TiMnIrSn (F-43m), (110) surface, 4.4 Å film
functional: PBEsol+SOC
remark: doubtful: it includes the strain energy of another functional's geometry
specific surface energy: 1.70 J m⁻²

(100)-oriented In4AlP2Sb3 surface (C2), d_slab = 9.7 Å
functional: PET-MAD-S 1.6 (machine-learned potential)
specific surface energy: 0.74 J m⁻²

ScZr4N5 (I4/m), (110) surface, 5.1 Å film
functional: HSE
remark: doubtful: it includes the strain energy of another functional's geometry
specific surface energy: 2.30 J m⁻²

(11-20)-oriented B8 BaO surface, d_slab = 3.7 Å
functional: rigid-ion Morse (force field)
specific surface energy: 0.99 J m⁻²

Y3Sc2InN6 (C2/m), (100) surface, 5.0 Å film
functional: GGA-PBEsol
specific surface energy: 2.84 J m⁻²

(001)-oriented ZrNi4P2 surface (P42/mnm), d_slab = 8.9 Å
functional: vdW-DF3-opt2
remark: doubtful: it includes the strain energy of another functional's geometry
specific surface energy: 2.29 J m⁻²

MoZn3 (P63/mmc), (0001) surface, 15.5 Å film
functional: HSE
remark: doubtful: it includes the strain energy of another functional's geometry
specific surface energy: 1.93 J m⁻²

(10-10)-oriented Ti2ZnAl3 surface (P63/mmc), d_slab = 13.3 Å
functional: BEEF-vdW
remark: doubtful: it includes the strain energy of another functional's geometry
specific surface energy: 1.74 J m⁻²

(001)-oriented Li2SnF6 surface (P42/mnm), d_slab = 9.2 Å
functional: PET-OMat-S+D3(BJ) (machine-learned potential)
specific surface energy: 0.40 J m⁻²

Cs2Cd2OSe2 (C2/m), (010) surface, 10.8 Å film
functional: r²SCAN+D4
specific surface energy: 0.47 J m⁻²

(010)-oriented TaRu surface (Cmmm), d_slab = 10.1 Å
functional: HSEsol
remark: doubtful: it includes the strain energy of another functional's geometry
specific surface energy: 3.24 J m⁻²

(110)-oriented Heusler HfPd2Sn surface, d_slab = 9.2 Å
functional: HISS
remark: doubtful: it includes the strain energy of another functional's geometry
specific surface energy: 1.54 J m⁻²